First-principles data

Within rev-vdW-DF2//r²SCAN+rVV10, tris(dimethylamino)silane adsorbed on a full inhibitor layer of butanethiol (bound by BuSH → C4H9* + S* + ½ H2; 2.7 per nm²), less one molecule per cell, on bare tungsten(110) (1.48 nm² surface unit cell) (remark: not checked against measurements) is found to have an E_ads of the molecule (negative = bound) of -0.83 eV.